{"compound": "OH-terminated α-cristobalite SiO2(101) with 4.9 single Si-OH groups per nm²", "system": "band of the Si-O stretch of O bonded to Hf and Si (mixed with the Hf-O stretch of O bonded to Hf and Si; one mode per cell) at the reacting site before the step O-HfCl3* + HCOOH → O-HfCl2(O2CH)* + HCl (earlier: HfCl4 binds at O-H and loses Cl as HCl), 1.6 nm² supercell", "method": "rev-vdW-DF2", "remark": "such values missed their lab check in r2SCAN+rVV10", "harmonic wavenumber [cm-1]": 999}